First-principles data

- amorphous Al2O3 with 7.2 OH per nm², surface Al atom (bonded to 4 O, and to C of the adsorbate; 1.5 Å below the adsorbate-free surface's top heavy atom) beside reacted InMe3 (split into C2H6In (on O) and CH3 (on Al)), coverage 0.90 per nm²: PBEsol ΔSCF on r2SCAN+rVV10 geometries (remark: its lab check passed, but had no case like this; one small patch, and a learned potential made the glass; the surface is metastable, as it has a lower form; other products may be lower) Al 2p3/2 binding energy shift relative to the substrate peak -0.13 eV